GaSc5N6 in P-6m2 | DFT-r2SCAN | density 3.996 g cm⁻³ | average nearest-neighbor distance 2.126 angstrom | a 3.682 angstrom | c 13.40 angstrom | avg. NN distance at the Sc site (5 neighbors) 2.173 angstrom
Hf5Zr2C7 in C2/m, (100) plane strained biaxially by -3% | DFT-PBEsol | mean atomic volume 11.8 Å3/atom
SrNbAsO6 in P312 | MACE-MPA-0 (machine-learned potential) (remark: without LO-TO splitting) | highest optical phonon frequency at Γ 703 cm^-1
GaSb-I | MACE-MPA-0+D3(BJ) (machine-learned potential) | calculated Vickers hardness (empirical relation) 3.855 GPa | polycrystalline longitudinal sound velocity 3.994 km s⁻¹ | polycrystalline transverse sound velocity 2.148 km s⁻¹ | Debye temperature (elastic) 233.1 K; vs measured: Knoop hardness = 450 kgf/mm² (300 K), longitudinal speed of sound = 4.26 km/s (298 K), transverse speed of sound = 2.52 km/s, Debye temperature = 265 K (bulk value)